DFT results

Q: What does r2SCAN give for an O atom (bonded to 2 In, 1 Ga and 1 Zn; 3.07 Å from the defect) at an O vacancy holding one H (charge -1; as H on metal; the missing O was bonded to 2 In, 1 Ga and 1 Zn; nearest metals In at 1.3 Å, In at 2.1 Å, Ga at 2.3 Å, Zn at 2.7 Å and Ga at 3.4 Å) in a-InGaZnO4 (cooling rate 3 K/ps) (remark: such values missed their lab check; a learned potential made the glass; metals trap two of the electrons, and in HSE06 such forms are almost never as stable as charge +1)?
A: The ¹⁷O quadrupole coupling constant (C_Q) is -2.94 MHz and the quadrupolar asymmetry is 0.84.

Task: estimate the a collision-limit estimate on CCSD(T)//PBE0-D3(BJ) result for the gas-phase reaction GaMe2(OEt) → GaMe(OEt) + Me (remark: not checked against measurements).
Answer: upper bound on log10(k∞/s⁻¹) at 200 °C -16.4, upper bound on log10(k∞/s⁻¹) at 300 °C -10.3 and upper bound on log10(k∞/s⁻¹) at 400 °C -6.0